{"compound": "Ga2InAs2Sb", "space_group": "I-4m2", "system": "substitutional Mg on the Ga site (MgGa), sublattice concentration 1/10", "method": "r2SCAN", "unit-cell parameter a [Å]": 4.220, "c lattice constant [Å]": 18.07, "mean distance between the dopant and its 4 nearest neighbours [Å]": 2.675, "relative variation of the volume per atom [%]": 0.841}
{"compound": "Zr5Te4", "space_group": "I4/m", "method": "r2SCAN+rVV10", "average DOS within approximately ±0.4 eV of the Fermi level [states/eV per atom]": 0.622}
{"compound": "ordered RuGe0.5Si0.5(1 0 0)", "space_group": "P2_1", "system": "d_slab = 9.5 Å", "method": "LAK", "electron work function [eV]": 4.48}
{"compound": "Ni4CaBaGe2(11-20)", "space_group": "P-6m2", "system": "d_slab = 10.2 Å", "method": "r2SCAN", "remark": "doubtful", "average DOS within approximately ±0.2 eV of the Fermi level [states/eV per atom]": 0.653}
{"compound": "MnS (manganese(II) sulfide)", "space_group": "I-4m2", "system": "substitutional Fe on the Mn site (FeMn), sublattice concentration 1/16", "method": "HSE12", "remark": "doubtful", "calculated maximum bandgap in the neighbourhood of the Fermi energy [eV]": 3.883}
{"compound": "Zr2TiNbN4", "space_group": "P-6m2", "system": "(11-20) surface, 4.6 Å film", "method": "r2SCAN+rVV10", "remark": "doubtful: it includes the strain energy of another functional's geometry", "E_surf [J m-2]": 2.82}
{"compound": "Sc3SeS2(1 0 0)", "space_group": "Immm", "system": "d_slab = 5.5 Å", "method": "r2SCAN+SOC", "remark": "doubtful: it includes the strain energy of another functional's geometry", "E_surf [J m-2]": 1.02}
{"compound": "Ta2Rh5Ni", "space_group": "Pbam", "system": "Pt substituting for Ni, 1 in 4", "method": "PET-OMat-S (machine-learned potential)", "substitution energy [eV]": -0.63}
{"compound": "CaCu2As2", "space_group": "P-3m1", "system": "(11-20) surface, 8.0 Å film", "method": "r2SCAN", "average DOS within approximately ±0.2 eV of the Fermi level [states/eV per atom]": 0.577}
{"compound": "Ni2Hf3Si4(0 1 0)", "space_group": "C2/m", "system": "d_slab = 7.8 Å", "method": "r2SCAN", "average DOS within approximately ±0.2 eV of the Fermi level [states/eV per atom]": 0.433}
{"compound": "D022 VAl₃", "system": "substitutional bismuth on the aluminum site (site 1 of 2), 1 in every 27 substituted", "method": "BEEF-vdW", "remark": "doubtful: the average over energy may be far from the value at the Fermi level itself, and can even change the other way", "average DOS within approximately ±0.4 eV of the Fermi level [states/eV per atom]": 0.444}
{"compound": "FeCo2Pt", "space_group": "I-4m2", "system": "(100) surface, 5.4 Å film", "method": "HISS", "remark": "doubtful: it includes the strain energy of another functional's geometry", "E_surf [J m-2]": 1.48}
{"compound": "Cs2GeF2Cl4", "space_group": "I4/mmm", "method": "HSEsol+SOC", "calculated Eg (direct) [eV]": 4.703}
{"compound": "Ga2AgRhLa(1 0 0)", "space_group": "P4/nmm", "system": "d_slab = 4.3 Å", "method": "r2SCAN", "electron work function [eV]": 3.78}
{"compound": "CoSeBr", "space_group": "C2/m", "system": "2D sheet, 3 monolayers", "method": "r2SCAN+rVV10", "energy of cleavage [J m-2]": 0.31}
{"compound": "MnUBa2S5O", "space_group": "I4mm", "method": "r2SCAN", "remark": "doubtful: the cell and its end members may not have kept one structure", "mixing energy relative to Ba2UMnO6 and Ba2UMnS6 in the Fm-3m structure [meV per atom]": -8.334}